thermal ALD of TiSi2 on Si/Ti-terminated C54-TiSi2(131) (axes a < b < c) from Ti(CH3)2Cp2, then Si2H6, doses: 10 Pa for 2 s then 100 Pa for 10 s, with 5 s purges by a mean-field microkinetic model on r2SCAN+rVV10//rev-vdW-DF2 (worse than guessing on published processes) (remark: this model missed its lab check; the model has no sink for the precursor's carbon, so any that stays limits growth; saturation is unsure, as dense layers rebuild the surface; no growth of TiSi2, with solid C favoured; that may be false, as this functional puts deposition too far uphill) -> net growth per cycle (GPC) of Si at 200 °C 0.00 atoms/nm², net growth per cycle (GPC) of Ti at 200 °C 0.00 atoms/nm², net growth per cycle (GPC) of Si at 400 °C 0.00 atoms/nm², net growth per cycle (GPC) of Ti at 400 °C 0.00 atoms/nm²